With optB88-vdW, we obtain for LaYNb2O8 (I-4) (remark: doubtful: the cell and its end members may not have kept one structure) a ΔH_mix relative to LaNbO4 (I41/a) and YNbO4 (I41/a) of 12.11 meV atom⁻¹.